First-principles data

Fe2CoB3 (P-1, no. 2) by r2SCAN => computed band gap 0.0 eV
InO (I4/mmm, no. 139) by HSE06 => computed band gap 1.6 eV
MgBe3Po2Te2 (Pmm2, no. 25) by an optimally tuned hybrid with spin-orbit coupling => computed band gap 2.1 eV
AlGeSe (R-3m) by HSE06+D3 => computed band gap 1.2 eV
SrCa3Lu8O16 (Pmn2_1, no. 31) by HSE06 => computed band gap 5.3 eV
Chevrel-phase YMo6S8 by r2SCAN => computed band gap 0.0 eV [observed: band gap 0 eV (a metal, no gap)]
Gd2W4O15 (P21/c) by r2SCAN+rVV10 => computed band gap 4.4 eV
KMgZrF7 (P2_1/c, no. 14) by HSE06 => computed band gap 8.4 eV
NaBC (Cmce, no. 64) by GW (G₀W₀@r2SCAN) => computed band gap 1.2 eV
BaLaHf2N4 (P4/nmm, no. 129) by r2SCAN => computed band gap 0.0 eV
BaTi6O12 (I4/m, no. 87) by HSE06 => computed band gap 1.3 eV
Ba2Ge (Fm-3m, no. 225) by HSE06 => computed band gap 0.3 eV
LiCaLaWO6 (Pc, no. 7) by PBE0 => computed band gap 5.5 eV
La6Zn4O13 (Cm, no. 8) by r2SCANh => computed band gap 2.8 eV
Th5Ni2Sb4Te4 (I-4, no. 82) by HSE06 => computed band gap 0.4 eV
TiMo (Pm-3m, no. 221) by r2SCAN => computed band gap 0.0 eV